Computed values

When Ga on Al's site next to interstitial H in alpha-Al2O3 [R-3c] (in its lowest form at each charge) is calculated with r2SCAN meta-GGA (remark: not checked against measurements), the lowest eigenvalue of the elastic dipole tensor in charge state -1, with the Fermi level at the VBM (positive for lattice expansion) is -2.6 eV, the middle principal elastic dipole moment at charge -1, Fermi level at VBM (sign convention: positive expands the crystal) is 21.0 eV and the maximum eigenvalue of the elastic dipole tensor P_ij for q = -1 and E_F = E_VBM (positive = expansive) is 21.0 eV.